r²SCAN+rVV10 run on hexagonal WS2 (0001) on a tetragonal Cu2ZnGeSe4 (101) substrate finished: work of separation (WoS) = 0.240 J/m^2, shortest film–substrate distance = 3.32 Å, interface dipole potential step ΔV = 0.0278 eV
r²SCAN with HSE06 band edges run on a-Al2O3 with a FeTc metal gate (remark: a learned potential made the glass; doubtful) finished: p-type Schottky barrier height = 4.01 eV
r²SCAN+rVV10 run on hexagonal BaNiO3 (10-10) on a rhombohedral Ba3P2O8 (0001) substrate finished: work of separation (WoS) = 0.819 J/m^2, shortest film–substrate distance = 2.89 Å, interface dipole potential step ΔV = 0.104 eV
r²SCAN+rVV10 run on P63/mcm Zr5Ge3(10-10) on I-42d CdGeAs2(110) finished: shortest film–substrate distance = 2.51 Å, interface dipole potential step ΔV = -0.853 eV
r²SCAN+rVV10 run on hexagonal Li3As (0001) on a cubic CdS (111)A substrate finished: work of separation (WoS) = 1.17 J/m^2, shortest film–substrate distance = 2.47 Å, interface dipole potential step ΔV = -1.07 eV
r²SCAN+rVV10 run on cubic Ag (111) on a cubic YH2 (111) substrate finished: work of separation (WoS) = 1.60 J/m^2, shortest film–substrate distance = 2.37 Å, work function of the film minus that of the substrate = 1.77 eV
r²SCAN+rVV10 with HSE06 band edges run on orthorhombic Rb2S5 (001) deposited on InSe (0001) (P63/mmc) finished: Ev(film) - Ev(substrate) = 0.209 eV, Ec(film) - Ec(substrate) = 1.84 eV
r²SCAN+rVV10 with HSE06 band edges run on Pm-3m LaSn3(111) on R-3m KDyS2(0001) (remark: this method failed a lab check: a barrier's change between two metals on one substrate; 4f levels left out) finished: n-type Schottky barrier height = 2.86 eV, p-type Schottky barrier height = 0.302 eV
r²SCAN run on ordered Ta0.5Nb0.5O2 (I41) finished: net magnetic moment μ = 0.00 μB per atom
r²SCAN+rVV10 with HSE06 band edges run on cubic BaO (100) deposited on tetragonal BaMoO4 (001) finished: Ev(film) - Ev(substrate) = 2.40 eV, Ec(film) - Ec(substrate) = 0.103 eV
r²SCAN+rVV10 with HSE06 band edges run on cubic MgS (100) deposited on SiO2 (001) (I-42d), fit 2 finished: Ev(film) - Ev(substrate) = 3.04 eV, Ec(film) - Ec(substrate) = -0.957 eV
r²SCAN+rVV10 run on cubic Pt (111) on an orthorhombic Cu2CdSiS4 (010) substrate (remark: this method failed a lab check: work of separation) finished: work of separation (WoS) = 1.45 J/m^2
r²SCAN+rVV10 run on Ag (001) on MgCO3 (10−14) finished: film–substrate separation = 2.48 Å
r²SCAN+rVV10 run on Fm-3m Ag(111) on Ima2 Ca2Al2O5(010) finished: shortest film–substrate distance = 2.26 Å, interface dipole potential step ΔV = 0.570 eV
r²SCAN+rVV10 with HSE06 band edges run on BN on WSeTe (remark: this method failed a lab check: barrier for holes) finished: Ev(bottom layer) - Ev(top layer) = 2.12 eV
r²SCAN+rVV10 run on tetragonal Pt2Si (100) on an orthorhombic Ba3P4 (110) substrate (remark: this method failed a lab check: work of separation) finished: work of separation (WoS) = 1.63 J/m^2
r²SCAN+rVV10 run on cubic Pd (111) on a rhombohedral Al2O3 (0001) substrate finished: shortest film–substrate distance = 2.47 Å, interface dipole potential step ΔV = 0.642 eV
r²SCAN+rVV10 run on orthorhombic NiSi (001) on a tetragonal Cu2HgGeS4 (103) substrate finished: shortest film–substrate distance = 2.19 Å, interface dipole potential step ΔV = -0.409 eV
r²SCAN+rVV10 run on tetragonal AgAlTe2 (101) on a tetragonal MgF2 (100) substrate, fit 3 finished: work of separation (WoS) = 0.400 J/m^2, shortest film–substrate distance = 1.74 Å, interface dipole potential step ΔV = 0.189 eV
r²SCAN+rVV10 run on Ca3AlAs3 (Pnma) finished: work of adhesion to Ag(001) (r2SCAN+rVV10) = 0.92 J/m^2, excess energy per unit area of the interface with silver (001) at the r²SCAN+rVV10 level = 1.12 J/m^2, r2SCAN+rVV10 wetting ratio with Ag(001) = 0.36
r²SCAN+rVV10 run on tetragonal ZrSiS (001) on an orthorhombic Ni2Si (001) substrate, fit 2 finished: work of separation (WoS) = 1.35 J/m^2, shortest film–substrate distance = 2.15 Å, work function of the film minus that of the substrate = 0.0715 eV
r²SCAN+rVV10 with HSE06 band edges run on monoclinic Y2GeO5 (110) deposited on tetragonal HfO2 (001) finished: Ev(film) - Ev(substrate) = 0.317 eV, Ec(film) - Ec(substrate) = -0.126 eV
r²SCAN+rVV10 with HSE06 band edges run on 2D heterostructure GeI2/GeH finished: Ec(top layer) - Ec(bottom layer) = -0.420 eV
r²SCAN+rVV10 run on P6/mmm SrPd5(10-10) on F-43m InP(110) finished: shortest film–substrate distance = 2.21 Å, interface dipole potential step ΔV = 0.784 eV
r²SCAN+rVV10 run on hexagonal MoC (10-10) on a W (100) (Im-3m) substrate finished: work of separation (WoS) = 6.01 J/m^2, shortest film–substrate distance = 2.01 Å, work function of the film minus that of the substrate = 1.03 eV
r²SCAN run on Zr6ZnTl (Pm-3) finished: calculated density = 7.85 g/cc, energy relative to the most stable decomposition products = 18 meV per atom, cohesive energy of the solid = 4.86 eV/atom, density of states at the Fermi level = 0.34 per eV per atom
r²SCAN+rVV10 run on rhombohedral B13C2 (01-12) on a hexagonal Ru (10-10) substrate, fit 4 finished: work of separation (WoS) = 4.64 J/m^2, shortest film–substrate distance = 1.91 Å, work function of the film minus that of the substrate = 0.306 eV
r²SCAN with HSE06 band edges run on Mg/InGaP2 (001) metal-semiconductor junction (remark: this method failed a lab check: a barrier's change between two contacts on one III–V crystal; this method failed a lab check: a barrier's change between two nitrides or other such compounds on Si or Ge) finished: n-type Schottky barrier height = 0.686 eV, p-type Schottky barrier height = 1.05 eV
r²SCAN+rVV10 run on trigonal La2O3 (0001) on an InSe (0001) (P-6m2) substrate finished: work of separation (WoS) = 0.421 J/m^2, shortest film–substrate distance = 3.37 Å, interface dipole potential step ΔV = 0.0949 eV
r²SCAN run on a-SiO2 with an Au3Al metal gate (remark: a learned potential made the glass) finished: effective work function of the metal on the dielectric = 4.38 eV, vacuum work function of the separated metal slab = 4.75 eV, W_sep (unrelaxed) = 0.304 J/m^2
r²SCAN+rVV10 run on Fe(110) on CaO(001) (rock salt structure) finished: film–substrate separation = 2.45 Å
r²SCAN+rVV10 with HSE06 band edges run on rhombohedral CuCrO2 (01-12) deposited on cubic ZnSe (110) finished: Ev(film) - Ev(substrate) = -0.0771 eV, Ec(film) - Ec(substrate) = 0.842 eV